transition-state theory with Eckart tunneling on ωB97M-V//ωB97X-D3(BJ) predicts that gas-phase abstraction from MoI4 by atomic hydrogen to form MoI3 and HI (remark: not checked against measurements; in ωB97M-V at 300 °C it's limited by collisions, so only an upper bound; a lower saddle may exist; overstated, as the saddle lies below the reactants) has a log10 of the reaction efficiency k/k_coll at 100 °C in the high-pressure limit of 0.0, a log10 of the reaction efficiency k/k_coll at 200 °C in the high-pressure limit of 0.0, a log10 of the reaction efficiency k/k_coll at 300 °C in the high-pressure limit of 0.0 and a log10 of the reaction efficiency k/k_coll at 400 °C in the high-pressure limit of 0.0.
transition-state theory with Eckart tunneling on ωB97M-V//ωB97X-D3(BJ) gives the gas-phase reaction HfCpCl3 + Si(NH2)(OSiH3)3 → Hf(NHSi(OSiH3)3)Cl3 + CpH (second reactant: a molecular model of an amino group on oxide; surface modeled: silicon oxynitride) (remark: not checked against measurements; another of the model's groups binds in the highest saddle, which may lie too low) a log10 of the reaction efficiency k/k_coll at 100 °C in the high-pressure limit of -20.2, a log10 of the reaction efficiency k/k_coll at 200 °C in the high-pressure limit of -17.9, a log10 of the reaction efficiency k/k_coll at 300 °C in the high-pressure limit of -16.4 and a log10 of the reaction efficiency k/k_coll at 400 °C in the high-pressure limit of -15.3.
transition-state theory on r2SCAN+rVV10 predicts that the reaction [C4H10N]* + MoCl5 → Cl* + [C4H10N]MoCl4 at a full inhibitor layer of butylamine (bound by BuNH2 → C4H10N* + ½ H2; 5.6 per nm²) on bare TiN(100) slab (1.78 nm² cell, gas at 10 Pa) (remark: not checked against measurements; from a constrained structure, not a true saddle; the top may be a constrained point on the way into the layer; with estimated vibrations) has a log10 of the reaction probability per impingement at T = 400 °C of 0.0.
transition-state theory on r2SCAN+rVV10 gives the reaction N-H* + Ru(acac)3 → N-Ru(acac)2* + Hacac (Ru(acac)3 = tris(acetylacetonato)ruthenium) at a full inhibitor layer of acetic acid (bound by AcOH + NH2* → C2H3O2* + NH3; 4.3 per nm²) on amorphous Si3N4 with 4.3 NH2 and 4.3 NH per nm² (1.16 nm² cell, gas at 10 Pa) (remark: not checked against measurements; from a constrained structure, not a true saddle; its edge-sharing tetrahedra may be unusually reactive; one patch of a glass that a learned potential made; the slab has a lower form; with estimated vibrations) a log10 of the reaction probability per impingement at T = 250 °C of -35.9.
transition-state theory with Eckart tunneling on ωB97M-V//ωB97X-D3(BJ) gives the gas-phase silylation WCl5 + SiH4 → W(SiH3)Cl4 + HCl (remark: not checked against measurements; strong spin-orbit coupling is left out) a log10 of the reaction efficiency k/k_coll at 100 °C in the high-pressure limit of -19.7, a log10 of the reaction efficiency k/k_coll at 200 °C in the high-pressure limit of -16.3, a log10 of the reaction efficiency k/k_coll at 300 °C in the high-pressure limit of -14.0 and a log10 of the reaction efficiency k/k_coll at 400 °C in the high-pressure limit of -12.4.
transition-state theory with Eckart tunneling on ωB97M-V//ωB97X-D3(BJ) predicts that the gas-phase reaction WF6 + B(OH)(OSiH3)2 → W(OB(OSiH3)2)F5 + HF (second reactant: a molecular model of boron's hydroxyl; surface modeled: silica) (remark: not checked against measurements) has a log10 of the reaction efficiency k/k_coll at 100 °C in the high-pressure limit of -17.0, a log10 of the reaction efficiency k/k_coll at 200 °C in the high-pressure limit of -14.7, a log10 of the reaction efficiency k/k_coll at 300 °C in the high-pressure limit of -13.1 and a log10 of the reaction efficiency k/k_coll at 400 °C in the high-pressure limit of -12.0.
transition-state theory on r2SCAN+rVV10 gives the reaction MoO2Cl2 → MoO2Cl* + Cl* at a full inhibitor layer of bis(dimethylamino)dimethylsilane (bound by SiMe2(NMe2)2 → SiC6H17N2* + ½ H2; 2.0 per nm²), less one molecule per cell, on clean (110) facet of Mo (1.54 nm² cell, gas at 10 Pa) (remark: not checked against measurements; an upper limit; with estimated vibrations) a log10 of the reaction probability per impingement at T = 400 °C of 0.0.
transition-state theory on r2SCAN+rVV10 predicts that the reaction O-H* + Mo(NtBu)2(NMe2)2 → O-Mo(NtBu)2(NMe2)* + HNMe2 (Mo(NtBu)2(NMe2)2 = bis(tert-butylimido)bis(dimethylamido)molybdenum) on a-MoO3 with 4.1 OH/nm² (Mo native oxide model) (1.46 nm² cell, gas at 10 Pa) (remark: this method missed its lab check on sticking probabilities; an upper limit; no saddle was found; one patch of a glass that a learned potential made) has a log10 of the reaction probability per impingement at T = 250 °C of 0.0.
transition-state theory on r2SCAN+rVV10 gives the reaction H2 → H* + H* on clean (111) facet of Pt (1.07 nm² cell, gas at 10 Pa) (remark: this method missed its lab check on barriers; its electronic state is in doubt; no saddle was found) a log10 of the reaction probability per impingement at T = 250 °C of 0.0.
transition-state theory with Eckart tunneling on ωB97M-V//ωB97X-D3(BJ) predicts that the gas-phase ligand exchange BBr3 + AlH3 → BHBr2 + AlH2Br (remark: not checked against measurements; in ωB97M-V at 300 °C it's limited by collisions, so only an upper bound; overstated, as the saddle lies below the reactants) has a log10 of the reaction efficiency k/k_coll at 100 °C in the high-pressure limit of 0.0, a log10 of the reaction efficiency k/k_coll at 200 °C in the high-pressure limit of 0.0, a log10 of the reaction efficiency k/k_coll at 300 °C in the high-pressure limit of 0.0 and a log10 of the reaction efficiency k/k_coll at 400 °C in the high-pressure limit of 0.0.
transition-state theory with Eckart tunneling on ωB97M-V//ωB97X-D3(BJ) predicts that gas-phase abstraction from VOCl3 by atomic hydrogen to form VOCl2 and HCl (remark: not checked against measurements; a lower saddle may exist) has a log10 of the reaction efficiency k/k_coll at 100 °C in the high-pressure limit of -4.0, a log10 of the reaction efficiency k/k_coll at 200 °C in the high-pressure limit of -3.5, a log10 of the reaction efficiency k/k_coll at 300 °C in the high-pressure limit of -3.1 and a log10 of the reaction efficiency k/k_coll at 400 °C in the high-pressure limit of -2.8.
transition-state theory with Eckart tunneling on ωB97M-V//ωB97X-D3(BJ) predicts that the gas-phase reaction MoCl5 + cyclo[OSiH2OSiH2OSiH2] → Mo(OSiH2OSiH2OSiH2Cl)Cl4 (second reactant: a molecular model of a siloxane ring of three Si; surface modeled: silica) (remark: not checked against measurements) has a log10 of the reaction efficiency k/k_coll at 100 °C in the high-pressure limit of -13.1, a log10 of the reaction efficiency k/k_coll at 200 °C in the high-pressure limit of -11.6, a log10 of the reaction efficiency k/k_coll at 300 °C in the high-pressure limit of -10.6 and a log10 of the reaction efficiency k/k_coll at 400 °C in the high-pressure limit of -9.9.
transition-state theory with Eckart tunneling on ωB97M-V//ωB97X-D3(BJ) gives the gas-phase protolysis Al(CH3)2Cl + HCOOH → Al(HCOO)(CH3)2 + HCl (remark: this method missed its lab check on rates; overstated, as the saddle lies below the reactants) a log10 of the reaction efficiency k/k_coll at 100 °C in the high-pressure limit of -2.5, a log10 of the reaction efficiency k/k_coll at 200 °C in the high-pressure limit of -3.0, a log10 of the reaction efficiency k/k_coll at 300 °C in the high-pressure limit of -3.3 and a log10 of the reaction efficiency k/k_coll at 400 °C in the high-pressure limit of -3.4.
transition-state theory on rev-vdW-DF2//r2SCAN+rVV10 gives the reaction O-H* + HfCl4 → O-HfCl3* + HCl on wurtzite-type CoO(0001) surface with a bridging OH coverage of 5.7 nm⁻² (model of the native oxide of Co) (1.40 nm² cell, gas at 10 Pa) (remark: this method missed its lab check on sticking probabilities; other bonds change too; the products lie above the transition state; the saddle covers only an earlier part of the step; the saddle covers only part of the step; this method nearly closes the oxide's gap; with estimated vibrations) a log10 of the reaction probability per impingement at T = 250 °C of 0.0.
transition-state theory on optB88-vdW//r2SCAN+rVV10 predicts that the reaction [C6H6N]* + Mo(NtBu)2(NMe2)2 → NMe2* + [C6H6N]Mo(NtBu)2(NMe2) (Mo(NtBu)2(NMe2)2 = bis(tert-butylimido)bis(dimethylamido)molybdenum) at a full inhibitor layer of aniline (bound by aniline + OH* → C6H6N* + H2O; 4.5 per nm²) on amorphous Al2O3 with 7.2 OH per nm² (1.11 nm² cell, gas at 10 Pa) (remark: not checked against measurements; a higher saddle may lie on the way; a surface atom is drawn up, over an unknown barrier; an inhibitor lifts off the surface, over an unknown barrier; from a constrained structure, not a true saddle; includes a rearrangement of the surface; one patch of a glass that a learned potential made; the slab has a lower form; the top may be a constrained point on the way into the layer; with estimated vibrations) has a log10 of the reaction probability per impingement at T = 250 °C of -34.0.
transition-state theory with Eckart tunneling on ωB97M-V//ωB97X-D3(BJ) predicts that the gas-phase ligand exchange Ru(CH3)Cp(CO)2 + AlH3 → RuH(CH3)(CO)2 + AlH2Cp (remark: not checked against measurements; in ωB97M-V at 300 °C it's limited by the products' separation, so only an upper bound) has a log10 of the reaction efficiency k/k_coll at 100 °C in the high-pressure limit of -17.3, a log10 of the reaction efficiency k/k_coll at 200 °C in the high-pressure limit of -13.0, a log10 of the reaction efficiency k/k_coll at 300 °C in the high-pressure limit of -10.2 and a log10 of the reaction efficiency k/k_coll at 400 °C in the high-pressure limit of -8.5.
transition-state theory with Eckart tunneling on ωB97M-V//ωB97X-D3(BJ) predicts that the gas-phase reaction HfCl4 + Si(NH2)3 → HfCl3 + SiCl(NH2)3 (second reactant: a molecular model of a K centre, which is a threefold Si with an unpaired electron; surface modeled: silicon nitride) (remark: not checked against measurements; in ωB97M-V at 300 °C it's limited by collisions, so only an upper bound; the pair has a much lower bound form, so the molecule may stay on the site instead; another of the model's groups binds in the highest saddle, which may lie too low; overstated, as the saddle lies below the reactants; the pair may be trapped as a complex; strong spin-orbit coupling is left out) has a log10 of the reaction efficiency k/k_coll at 100 °C in the high-pressure limit of 0.0, a log10 of the reaction efficiency k/k_coll at 200 °C in the high-pressure limit of 0.0, a log10 of the reaction efficiency k/k_coll at 300 °C in the high-pressure limit of -0.3 and a log10 of the reaction efficiency k/k_coll at 400 °C in the high-pressure limit of -0.9.
transition-state theory on r2SCAN+rVV10 gives the reaction MoOCl4 → MoOCl3* + Cl* on bare amorphous HfO2 surface (1.19 nm² cell, gas at 10 Pa) (remark: this method missed its lab check on sticking probabilities; an upper limit; no saddle was found; one patch of a glass that a learned potential made) a log10 of the reaction probability per impingement at T = 250 °C of 0.0.
transition-state theory with Eckart tunneling on ωB97M-V//ωB97X-D3(BJ) predicts that the gas-phase oxidative addition of H2 to [Ir(acac)(cod)] to give [IrH2(acac)(cod)] (acac: acetylacetonate, cod: 1,5-cyclooctadiene) (remark: this method missed its lab check on rates; may be far slower at low pressure) has a log10 of the reaction efficiency k/k_coll at 100 °C in the high-pressure limit of -10.7, a log10 of the reaction efficiency k/k_coll at 200 °C in the high-pressure limit of -9.1, a log10 of the reaction efficiency k/k_coll at 300 °C in the high-pressure limit of -8.1 and a log10 of the reaction efficiency k/k_coll at 400 °C in the high-pressure limit of -7.4.
transition-state theory with Eckart tunneling on ωB97M-V//ωB97X-D3(BJ) predicts that the gas-phase ligand exchange Cu(iPr-amd) + AlCl3 → CuCl + Al(iPr-amd)Cl2 (iPr-amd: N,N'-diisopropylacetamidinate) (remark: not checked against measurements; in ωB97M-V at 300 °C it's limited by collisions, so only an upper bound; overstated, as the saddle lies below the reactants; the pair may be trapped as a complex) has a log10 of the reaction efficiency k/k_coll at 100 °C in the high-pressure limit of 0.0, a log10 of the reaction efficiency k/k_coll at 200 °C in the high-pressure limit of 0.0, a log10 of the reaction efficiency k/k_coll at 300 °C in the high-pressure limit of 0.0 and a log10 of the reaction efficiency k/k_coll at 400 °C in the high-pressure limit of 0.0.
transition-state theory with Eckart tunneling on ωB97M-V//ωB97X-D3(BJ) predicts that gas-phase ligand exchange between TiBr4 and BCl3 to form TiBr3Cl and BBrCl2 (remark: not checked against measurements) has a log10 of the reaction efficiency k/k_coll at 100 °C in the high-pressure limit of -11.5, a log10 of the reaction efficiency k/k_coll at 200 °C in the high-pressure limit of -10.1, a log10 of the reaction efficiency k/k_coll at 300 °C in the high-pressure limit of -9.2 and a log10 of the reaction efficiency k/k_coll at 400 °C in the high-pressure limit of -8.5.
transition-state theory with Eckart tunneling on ωB97M-V//ωB97X-D3(BJ) gives the gas-phase protolysis Rh(C2H4)2Cp + N2H4 → Rh(NH2NH)(C2H4)2 + CpH (remark: this method missed its lab check on rates) a log10 of the reaction efficiency k/k_coll at 100 °C in the high-pressure limit of -26.3, a log10 of the reaction efficiency k/k_coll at 200 °C in the high-pressure limit of -22.0, a log10 of the reaction efficiency k/k_coll at 300 °C in the high-pressure limit of -19.1 and a log10 of the reaction efficiency k/k_coll at 400 °C in the high-pressure limit of -17.1.
transition-state theory with Eckart tunneling on ωB97M-V//ωB97X-D3(BJ) gives gas-phase ligand exchange between TaF5 and SiH(CH3)3 to form TaHF4 and SiF(CH3)3 (remark: not checked against measurements) a log10 of the reaction efficiency k/k_coll at 100 °C in the high-pressure limit of -11.2, a log10 of the reaction efficiency k/k_coll at 200 °C in the high-pressure limit of -10.0, a log10 of the reaction efficiency k/k_coll at 300 °C in the high-pressure limit of -9.1 and a log10 of the reaction efficiency k/k_coll at 400 °C in the high-pressure limit of -8.5.
transition-state theory with Eckart tunneling on ωB97M-V//ωB97X-D3(BJ) predicts that gas-phase ligand exchange between SiH2I2 and Zn(C2H5)2 to form SiHI2CH2CH3 and ZnH(C2H5) (remark: not checked against measurements) has a log10 of the reaction efficiency k/k_coll at 100 °C in the high-pressure limit of -22.1, a log10 of the reaction efficiency k/k_coll at 200 °C in the high-pressure limit of -18.7, a log10 of the reaction efficiency k/k_coll at 300 °C in the high-pressure limit of -16.5 and a log10 of the reaction efficiency k/k_coll at 400 °C in the high-pressure limit of -14.9.